RbNa2HgF8 (#2)
functional: r²SCAN
occupation n_4p per Rb atom: 6.0
Rb 4p-band center vs. VBM (occupied states): -6.95 eV
occupation n_5d per Hg atom: 9.2
Hg 5d-band center vs. VBM (occupied states): -5.37 eV
occupation n_2p per F atom: 5.6
F 2p-band center vs. VBM (occupied states): -1.64 eV

ScAgZn11 (#12)
functional: r²SCAN
bulk resistivity times mean free path along the axis where the product is largest: 16.1 ×10⁻¹⁶ Ω m²

CaMgGa (#189)
functional: r²SCAN
R at λ = 450 nm: 61 %
R at λ = 550 nm: 59 %
R at λ = 633 nm: 63 %
R at λ = 650 nm: 63 %

Sr6CaZr(BO3)6 (#148)
functional: r²SCAN
r2SCAN band gap before spin-orbit correction: 4.87 eV